| Crystal | Symmetry | Functional | Result |
|---|---|---|---|
| ScZr$_2$Ni$_2$ | C2/m | r²SCAN | absorption of a small sphere in water (400 to 700 nm) 15 μm²/μm³; absorption of a small sphere in water (700 to 1350 nm) 5.2 μm²/μm³ |
| C$_8$H$_7$NO$_4$S | P-1 | r2SCAN+rVV10 | computed least direct gap 1.96 eV |
| Eu$_2$RhPdGa$_4$ | Amm2 | r²SCAN | mean Bader charge (Eu) 1.30 e; mean Bader charge (Rh) -1.17 e; mean Bader charge (Pd) -1.09 e; mean Bader charge (Ga) -0.08 e |
| ScRh$_2$Sn$_2$ | Pmmn | r²SCAN | volume 19 Å³/atom |
| Sc$_2$FeGeC | P4/mmm | r²SCAN | mean Bader charge (Sc) 1.62 e; mean Bader charge (Fe) 0.32 e; mean Bader charge (Ge) -1.61 e; mean Bader charge (C) -1.94 e |
| CsKCN$_2$ | Cm | r²SCAN | field gradient Vzz (Cs) -5.67 ×10²¹ V/m²; field gradient's asymmetry (Cs) 0.94; quadrupole coupling size (Cs) 0.470 MHz; highest NQR line (Cs) 0.091 MHz; field gradient Vzz (K) 0.78 ×10²¹ V/m²; field gradient's asymmetry (K) 0.83 |
| CaMgSn | P-62m | r²SCAN | states at the Fermi level 0.005 per eV per atom |
| Rb$_2$TbTmTe$_4$ | P2/m | r2SCAN+rVV10 | mean Bader charge (Rb) 0.77 e; mean Bader charge (Tb) 1.79 e; mean Bader charge (Tm) 1.82 e; mean Bader charge (Te) -1.29 e |
| TlIBr | I4/mmm | r2SCAN+rVV10 | electron mass (in the ab plane) 1.9 m_e; electron mass (along c) 0.35 m_e |
| Si$_{19}$Te$_8$ | R3c | r²SCAN | electron density of states mass 0.26 m_e; effective density of conduction states at 300 K 3.3e+18 per cm³; distance to the next conduction band 0.21 eV; hole mass 1.2 m_e; hole density of states mass 3.1 m_e; effective density of valence states at 300 K 1.4e+20 per cm³ |
| Ca$_2$ZnO$_2$Br$_2$ | I4/mmm | r2SCAN+rVV10 shifted to the HSE06 gap | refractive index at long wavelengths 1.90; electronic permittivity 3.62; refractive index at 589 nm 1.94; birefringence at long wavelengths 0.020; birefringence at 589 nm 0.023; Abbe number 39 |
| BiFePaO6 | Cmm2 | r2SCAN+U | electrons per atom (filled shells, Bi 6s) 1.4; band centre from the valence band top (filled shells, Bi 6s) -8.81 eV; electrons per atom (filled shells, Bi 6p) 1.1; band centre from the valence band top (filled shells, Bi 6p) -4.60 eV; electrons per atom (filled shells, Fe 3d) 5.6; band centre from the valence band top (filled shells, Fe 3d) -6.41 eV |